According to r²SCAN, C (carbon) (No. 227) (stretched equally in all directions within (100), thickness unconstrained) has a biaxial elastic modulus M at small strain of 1211 GPa.
At the r²SCAN level, CoSi2 (cobalt disilicide) (No. 225) (CaF2 prototype, biaxial strain ε_xx = ε_yy > 0 with σ_zz = 0, z normal to (100)) shows a biaxial elastic modulus M at small strain of 230 GPa.